Simulation summary

monoclinic hafnium oxide in P2$_1$/c, #14, $\mathrm{Os_{Hf}}$ center, charge 0, spin 1, about C1 symmetry, nucleus: O with 1 Os at 1.98 Å and 2 Hf at 2.07 to 2.09 Å, 1.98 Å from the atom with the most spin; DFT-HSE06; net p spin on the atom (in its PAW sphere) 0.022 electrons
the reaction CCCH2O* → CCCHO* + H* on Ir(100); harmonic transition-state theory on optB88-vdW//rev-vdW-DF2 (remark: the same calculation in rev-vdW-DF2 missed its lab check on barriers); log10 of the forward rate constant in s⁻¹ (200 °C) 4.4; log10 of the forward rate constant in s⁻¹ (300 °C) 5.9; log10 of the forward rate constant in s⁻¹ (400 °C) 6.9; log10 of the backward rate constant in s⁻¹ (300 °C, per site at unit coverages) 2.1
MFM capacitor at V = 0 (film: Pca21 HfO$_2$ (001), both electrodes: RuO$_2$ (100) with O termination), 8 cation planes thick, rutile RuO2 strained to fit the film, abrupt single-domain model, polarization counted from cubic fluorite, polarized from bottom to top, with one O moved from the film's outermost layer into the electrode at the bottom interface, one per 79 Å², neutral cell; PBEsol on r2SCAN+rVV10 geometries (remark: the same calculation in r2SCAN+rVV10 missed its lab check; an electrode reconstructed); energy to move that O into the electrode 3.74 eV
magnesium oxide (MgO), $\mathrm{Pd_{Mg}}$ center, charge q = 0, 2S = 2; DFT-PBEsol; distance from Pd to O (the 6 nearest O) 2.20 Å; stretching force constant between Pd and O (the 6 nearest O) 5.3 eV/Å²
a free-standing (101) film of 8 cation layers cut from polar orthorhombic (Pca21) ZrO2, polar axis c, with 1 H2O taken up on each face per 37 Å² cell; r2SCAN+rVV10 (remark: not checked against measurements; includes the effect of the field from its faces' net charge; it may have no barrier to the lower form; only metastable); energy above the lowest structure found for this film 56 meV per cation
NiF$_2$(s) in P42/mnm, etch reaction NiF2(s) + PMe3(g) → NiF2(PMe3)(g); RPBE//r2SCAN+rVV10 (remark: only r2SCAN+rVV10 has a lab check's verdict; a structure isn't fully relaxed; another spin state is close in energy); overall reaction energy per atom removed 0.23 eV
amorphous HfO$_2$/amorphous InGa$_3$Zn$_2$O$_8$ heterostructure, Hf atom (bonded to 6 O at 1.98 to 2.22 Å; 2.0 Å from the defect's centre; at the interface) at an O vacancy with added 2 H (charge +4; 1.0 Å into the amorphous HfO2 from the interface) in a stack; DFT-HSE06 (remark: one small model of the interface; includes a wider rearrangement of the stack; the passivant doesn't stay bonded at the defect); intrinsic-atomic-orbital (IAO) charge of Hf (ground state) 1.54 e
a-InZnO (In:Zn = 1:5), O atom (neighbours Zn at 1.97 Å (which has 4 O), Zn at 2.02 Å (4 O), Zn at 2.02 Å (4 O), In at 2.14 Å (5 O)), quenched structure 4, no defects, broadening of 1 eV, energy axis shifted so the ZnO peak matches experiment; r2SCAN with half a core hole (remark: such values missed their lab check; a learned potential made the glass); onset of the O K-edge absorption (where the cross-section reaches 0.25 Mb) 531.38 eV; centroid of the O K-edge absorption (over 528 to 548 eV) 538.75 eV; peak energy of the O K-edge absorption (1st of 3 peaks) 533.7 eV; peak energy of the O K-edge absorption (2nd of 3 peaks) 538.0 eV; peak energy of the O K-edge absorption (3rd of 3 peaks) 541.4 eV
the reaction HCOOH* + F* → HCOO* + HF* on Mo(321) precovered with 10.8 F per nm², 1.11 nm² cell; harmonic transition-state theory on optB88-vdW//rev-vdW-DF2 (remark: the same calculation in rev-vdW-DF2 missed its lab check on clean surfaces' barriers); log10 of the forward rate constant in s⁻¹ (200 °C, per site at unit coverages) 4.3; log10 of the forward rate constant in s⁻¹ (300 °C, per site at unit coverages) 5.6; log10 of the forward rate constant in s⁻¹ (400 °C, per site at unit coverages) 6.6; log10 of the backward rate constant in s⁻¹ (300 °C, per site at unit coverages) 5.8
cubic purple plague (AuAl$_2$) in Fm$\bar{3}$m, #225, free-standing (100) slab, 0.5 nm thick,, conduction along [001] at 300 K, 3 layers of atoms, each face ending in aluminum; DFT-r2SCAN (remark: not checked against measurements); ballistic conductance per width 7.21 G₀/nm; ballistic conductance per cross-sectional area 1.12 ×10¹⁵ S/m²; ratio to the bulk's ballistic conductance per area 1.52; ratio to the bulk's conductivity (at the same constant relaxation time) 1.31
Pca2₁ ZrO$_2$ with 6.25% Tb on cation sites, compensated by vacancies on 1.56% of O sites, zero stress, single Zr$_{30}$Tb$_2$O$_{63}$ SQS, homogeneous polarization switching via the tetragonal phase; DFT (LDA) (remark: not checked against measurements); switching barrier 25.9 meV per formula unit; energy of the reversed state relative to the start, with the dopants left in place 13.6 meV per formula unit; spontaneous polarization (half the charge switched along c) 50.0 μC/cm²
gaseous Fe(allyl)2, name: bis(allyl)iron; binary-encounter-Bethe (BEB) theory on Hartree-Fock orbitals with an ωB97M-V threshold (remark: not checked against measurements); electron-impact ionization rate coefficient (Maxwellian electrons, kT = 2 eV) 7.9e-16 m³/s